First-principles data

Within PBEsol on HSE06 geometries, an Os(Hf) center in m-hafnium(IV) oxide (charge +2, spin 1, about C1 symmetry, nucleus: O with 1 Os at 2.02 Å and 3 Hf at 2.23 to 2.35 Å, 2.02 Å from the atom with the most spin) is found to have an isotropic part of the ¹⁷O hyperfine tensor of -2.57 MHz, an anisotropic ¹⁷O hyperfine coupling constant b (A∥ = a + 2b) of -4.69 MHz, an oxygen-17 quadrupole coupling constant (QCC) of -5.01 MHz and a N↑ − N↓ in the atom's Voronoi cell of 0.103 electrons.
Within DD-PBE0 on HSE06 geometries, the (Al(Ge) + V(O)) complex in α-quartz germanium(IV) oxide (charge 0, spin 1/2, about C1 symmetry, nucleus: O with 2 Ge at 1.74 to 1.76 Å, 1.76 Å from the atom with the most spin) is found to have an isotropic part of the ¹⁷O hyperfine tensor of -81.3 MHz, an anisotropic ¹⁷O hyperfine coupling constant b (A∥ = a + 2b) of -12.0 MHz, an oxygen-17 quadrupole coupling constant (QCC) of -7.83 MHz and a N↑ − N↓ in the atom's Voronoi cell of 0.074 electrons.
The (Ga(Zr) + Nb(Zr)) complex in monoclinic zirconium(IV) oxide (space group No. 14) (charge +1, spin 1/2, about C1 symmetry, nucleus: O with 3 Zr at 2.04 to 2.18 Å, 2.94 Å from the atom with the most spin) was studied in DD-PBE0 on HSE06 geometries (remark: a lower, rearranged state exists), where its isotropic part of the ¹⁷O hyperfine tensor equals -3.52 MHz, its anisotropic ¹⁷O hyperfine coupling constant b (A∥ = a + 2b) equals -4.52 MHz, its oxygen-17 quadrupole coupling constant (QCC) equals -0.95 MHz and its N↑ − N↓ in the atom's Voronoi cell equals 0.025 electrons.
Within DD-PBE0 on HSE06 geometries, the (O(N) + V(B)) complex in h-boron nitride (at the measured lattice, charge -1, spin 1/2, about C2v symmetry, nucleus: O with 2 B at 1.36 to 1.37 Å, part of the defect, 2.71 Å from the atom with the most spin) is found to have an isotropic part of the ¹⁷O hyperfine tensor of 6.95 MHz, an anisotropic ¹⁷O hyperfine coupling constant b (A∥ = a + 2b) of 0.26 MHz, an oxygen-17 quadrupole coupling constant (QCC) of 5.91 MHz and a N↑ − N↓ in the atom's Voronoi cell of 0.000 electrons.